DFT results

When the (110) facet of tetragonal ordered Hf1.5Zr0.5Pd in P4mm (4.6 Å thick layer) is calculated with HSE, the density of states N(E) averaged over approximately E_F ± 0.2 eV is 0.685 states/eV per atom.

When the (101) facet of tetragonal ZnPdLa4 in P4/mcc (9.3 Å thick layer) is calculated with vdW-DF2, the density of states N(E) averaged over approximately E_F ± 0.2 eV is 1.393 states/eV per atom.

When the (11-20) facet of rhombohedral InCu2IrSc4 in R-3m (11.6 Å thick layer) is calculated with HSE, the density of states N(E) averaged over approximately E_F ± 0.2 eV is 0.527 states/eV per atom.

We ran r²SCAN on a (10-11) thin film of Pd2Cr2C (around 7 Å in thickness, indices relative to the ordered structure's axes, outermost Cr exchanged for Ti) and found that its density of states N(E) averaged over approximately E_F ± 0.2 eV is 0.775 states/eV per atom.